Simulation summary

1. hydroxylated α-cristobalite SiO2(101) (single silanols, 4.9 OH/nm²), C atom (bonded to 3 H and C; 1.4 Å above the adsorbate-free surface's top heavy atom) of intact adsorbed AlEt2Cl, coverage 0.61 per nm²: HSE06 ΔSCF on r²SCAN+rVV10 geometries (remark: not checked against measurements) core-level C 1s binding-energy shift (relative to C bonded to 3 H and C in gaseous AlEt2Cl, a mean over 2 such atoms) -0.72 eV
2. hydroxylated monoclinic HfO2(-111), with 2.3 terminal OH and 2.3 bridging OH per nm², C atom (bonded to H and 2 C; one of 5 alike) of intact adsorbed benzaldehyde, coverage 0.76 per nm²: r²SCAN ΔSCF on r²SCAN+rVV10 geometries (remark: not checked against measurements) core-level C 1s binding-energy shift (relative to C bonded to H and 2 C in gaseous benzaldehyde, a mean over 5 such atoms) -0.07 eV, initial-state part of the C 1s shift (relative to C bonded to H and 2 C in gaseous benzaldehyde, a mean over 5 such atoms) 0.92 eV, final-state (screening) part of the C 1s shift (relative to C bonded to H and 2 C in gaseous benzaldehyde, a mean over 5 such atoms) -0.99 eV